Calculated properties

PBEsol+DMFT gives V_Al (q = 0) (next to 10 Al and 2 Mn) in Al₅Mn (P-62m) (36-atom cell) a maximum PM-phase persistent d-shell moment of 1.261 μB and a largest instantaneous d-electron local moment of 2.328 μB. HSE predicts that B₁₈GaSc₈ (R-3m) (far pair) has a density of states within about 0.4 eV of the Fermi energy of 0.206 states/eV per atom. PBEsol+SOC predicts that a (001) film of CmAs (about 12 Å thick) has a total magnetic moment per atom of 3.31 μB per atom. GGA-PBEsol predicts that the (110) surface of MoCu5 (P4/mmm) (3.6 Å film) has a density of states within about 0.2 eV of the Fermi energy of 0.588 states/eV per atom.